{"formula": "CsZnCoH6", "sg": "P312", "case": "at 3 GPa", "xc": "DD-RSH-CAM", "computed electronic band gap [eV]": 4.5}